compound, case, method, remark, "energy of the transition state less that on the clean surface, both relative to the gas [eV]"
elementary step Zn(C₂H₅)₂* → Zn(C₂H₅)* + C₂H₅* on Ru(0001) at an F precoverage of 11.8 nm⁻², lateral cell area: 1.02 nm², optB88-vdW//rev-vdW-DF2, "the same calculation in rev-vdW-DF2 missed its lab check on clean surfaces' barriers; only an estimate, as no saddle converged; a reactant or product has no intact minimum; the clean surface's value is doubtful; it binds differently on the clean surface", -0.85